vdW-DF2 predicts that a two-dimensional crystal of lithium palladium bromide (Li2PdBr6) (No. 162) (1L nanosheet) has a calculated E_gap of 0.94 eV. HSE06 hybrid DFT gives a (110)-oriented surface of indium telluride (In3Te) (No. 123) (film thickness 11.1 Å) a calculated E_gap of 0.00 eV. rVV10 predicts that tin selenide (Sn3Se4) (No. 12) has a calculated E_gap of 0.00 eV. HSE06 hybrid DFT predicts that intermetallic NbPt2 (100) (No. 71) (film thickness 5.6 Å) has a calculated E_gap of 0.00 eV.